DFT results

| compound | symmetry | case | method | remark | ⁸⁹Y isotropic hyperfine coupling constant [MHz] | axial component b of the ⁸⁹Y hyperfine tensor (where A∥ = a + 2b) [MHz] |
|---|---|---|---|---|---|---|
| cubic Y2O3 | Ia-3 | Al on Y's site next to Hf on Y's site, charge 0, spin 1/2, on the Y site with 6 O at a mean 2.28 Å and the Y site with 6 O at a mean 2.28 Å, about C1 symmetry, nucleus: Y with 6 O at 2.24 to 2.38 Å, 3.79 Å from the atom with the most spin | DFT-HSE06 | hardly checked against measurements for such a metal; the orbital term is left out, and may be large; the isotropic part lacks core polarization | -16.8 | -2.26 |